At the BLYP level, tetragonal CaRu₂BGe₂ (P4/mmm) shows a DOS within ~0.2 eV of EF of 0.367 states/eV per atom.
According to GGA-PBEsol, monoclinic Lu₂Cr₂C₃ (C2/m) (remark: doubtful: the average over energy may be far from the value at the Fermi level itself, and can even change the other way) has a DOS within ~0.2 eV of EF of 0.579 states/eV per atom.
According to HSE06 hybrid DFT, monoclinic Hf₂PtSi₂ (C2/m) has a DOS within ~0.2 eV of EF of 0.317 states/eV per atom.
At the GGA-PBEsol level, monoclinic Ba₃Ag₂Bi₄ (C2/m) shows a DOS within ~0.2 eV of EF of 0.311 states/eV per atom, a G_VRH of 15.21 GPa, a modulus of elasticity (Hill average) of 39.83 GPa, a Voigt-Reuss-Hill Poisson ratio ν_VRH of 0.310, a polycrystalline longitudinal sound velocity of 2.641 km s⁻¹ and an aggregate shear-wave velocity VS of 1.387 km s⁻¹.
According to optB88-vdW, tetragonal LaRuGe₃ (I4mm) has a DOS within ~0.2 eV of EF of 0.414 states/eV per atom.
At the r2SCAN meta-GGA level, CrB-type VB (Cmcm) shows a DOS within ~0.2 eV of EF of 0.286 states/eV per atom and a ⟨vF⟩ of 4.194 10⁵ m/s.
At the GGA-PBEsol level, Ti2CoCuAl4 (R-3m) shows a DOS within ~0.2 eV of EF of 0.837 states/eV per atom.
According to MS-B86bl, tetragonal Nb₃Ni₄ (I4/mmm) has a DOS within ~0.2 eV of EF of 0.637 states/eV per atom.
At the mBEEF level, cubic CaLaAl₄ (F-43m) shows a DOS within ~0.2 eV of EF of 0.658 states/eV per atom.
At the DFT-LDA level, trigonal Sn₃S₄Te₂ (P3m1) (+1% biaxial strain parallel to (0001)) shows a DOS within ~0.2 eV of EF of 0.252 states/eV per atom.
At the HSE06 hybrid DFT level, tetragonal BaAu₄Bi₄ (I4/m) (in the unit cell of CaAu₄Bi₄) shows a DOS within ~0.2 eV of EF of 0.292 states/eV per atom.
According to GGA-PBEsol, trigonal Rh₂Al₃ (P-3m1) has a DOS within ~0.2 eV of EF of 0.574 states/eV per atom and a relative energy E_rel (reference: I4/mmm structure) of 57.11 meV/atom.
At the GGA-PBEsol level, hexagonal YCo₃Ni₂ (P6/mmm) (moments aligned in the same direction) shows a DOS within ~0.2 eV of EF of 1.259 states/eV per atom, a spin polarization around the Fermi energy of -64.70 % and a largest atomic spin magnetic moment of 1.431 μ_B.
According to DFT-LDA, tetragonal SrPt₂PbGe (P4/nmm) has a DOS within ~0.2 eV of EF of 0.507 states/eV per atom.
At the AM05 level, monoclinic Au₃AgSn₃ (Cm) shows a DOS within ~0.2 eV of EF of 0.349 states/eV per atom.
At the BEEF-vdW level, hexagonal PdS (P6₃/mmc) shows a DOS within ~0.2 eV of EF of 0.554 states/eV per atom.
At the PBEsol+SOC level, cubic Pt₃Al (Pm-3m) (-0.8% biaxial strain parallel to (110)) shows a DOS within ~0.2 eV of EF of 0.654 states/eV per atom and a ⟨vF⟩ of 3.552 10⁵ m/s.
According to MS-PBEl, tetragonal Pd₂Pt₂Al (I4/mmm) (+3% axial strain along [100] at fixed cross-section) has a DOS within ~0.2 eV of EF of 1.021 states/eV per atom.
At the r2SCAN meta-GGA level, trigonal Cd₆Rh₂Pt (P-3m1) shows a DOS within ~0.2 eV of EF of 0.374 states/eV per atom.
At the GGA-PBEsol level, rhombohedral Al₅N₃PAs (R3m) (at a pressure of 15 GPa) shows a DOS within ~0.2 eV of EF of 0.179 states/eV per atom.
At the HSE06 hybrid DFT level, delafossite PdCoO₂ (under uniaxial strain of -1% in the [0001] direction) shows a DOS within ~0.2 eV of EF of 0.075 states/eV per atom, an E_strain of 1.864 meV/atom and a uniaxial stress (tension positive) of -5.889 GPa.
According to BLYP, tetragonal Ag₂NiSiTe₄ (I-42m) has a DOS within ~0.2 eV of EF of 0.654 states/eV per atom.
According to optB88-vdW, AuNi2In2 (I4mm) has a DOS within ~0.2 eV of EF of 0.872 states/eV per atom.
At the r2SCAN meta-GGA level, orthorhombic Mn₃Cu (Pmmn) (under uniaxial strain of -2.25% in the [001] direction) (remark: doubtful) shows a DOS within ~0.2 eV of EF of 0.785 states/eV per atom, a spin polarization around the Fermi energy of -34.91 % and a largest atomic spin magnetic moment of 2.853 μ_B.
According to HSE06 hybrid DFT, orthorhombic TaMoAuAl₅ (Pmm2) has a DOS within ~0.2 eV of EF of 0.231 states/eV per atom, a G_VRH of 95.39 GPa, a modulus of elasticity (Hill average) of 236.9 GPa, a Voigt-Reuss-Hill Poisson ratio ν_VRH of 0.242, a polycrystalline longitudinal sound velocity of 5.867 km s⁻¹ and an aggregate shear-wave velocity VS of 3.422 km s⁻¹.
At the GGA-PBEsol level, tetragonal Ni₅Cu₂Sn (I4/mmm) shows a DOS within ~0.2 eV of EF of 0.953 states/eV per atom, a G_VRH of 73.78 GPa, a modulus of elasticity (Hill average) of 196.5 GPa, an elastic tensor component C11 of 273.9 GPa, an elastic tensor component C12 of 132.3 GPa and an elastic tensor component C13 of 177.7 GPa.
At the DFT-LDA level, tetragonal TaTiMoPd (P4mm) (+4.5% shear, axes [100] and [001]) shows a DOS within ~0.2 eV of EF of 0.773 states/eV per atom, a ⟨vF⟩ of 3.488 10⁵ m/s, an E_strain of 6.323 meV/atom and a shear stress of 2.915 GPa.
At the GGA-PBEsol level, hexagonal Co₃Si (P6₃/mmc) (+3% axial strain along [0001] at fixed cross-section) shows a DOS within ~0.2 eV of EF of 1.184 states/eV per atom, an E_strain of 13.91 meV/atom and a uniaxial stress (tension positive) of 14.10 GPa.
At the GGA-PBEsol level, hexagonal Pd₂Sn₃ (P6₃/mmc) (-4.5% biaxial strain parallel to (10-10)) shows a DOS within ~0.2 eV of EF of 0.311 states/eV per atom, an E_strain of 34.51 meV/atom and a mean biaxial stress (tension positive) of -5.862 GPa.
At the WC level, hexagonal Hf₃Zr₃CoBi₂ (P-62m) (+1% biaxial strain parallel to (0001)) shows a DOS within ~0.2 eV of EF of 0.747 states/eV per atom.
According to GGA-PBEsol, trigonal Pt₃Co₅Pd₂ (P3m1) has a DOS within ~0.2 eV of EF of 1.015 states/eV per atom, a spin polarization around the Fermi energy of -63.58 % and a largest atomic spin magnetic moment of 2.004 μ_B.
At the GGA-PBEsol level, cubic NaLaTa₂O₆ (Fm-3m) shows a DOS within ~0.2 eV of EF of 0.284 states/eV per atom, a G_VRH of 73.38 GPa, a modulus of elasticity (Hill average) of 197.2 GPa, an elastic tensor component C11 of 423.5 GPa, an elastic tensor component C12 of 104.5 GPa and an elastic tensor component C44 of 41.01 GPa.